With HSE06, we obtain for Zr2C (P-3m1) (remark: doubtful: it includes the strain energy of another functional's geometry) a formation energy per atom of -0.73 eV atom⁻¹.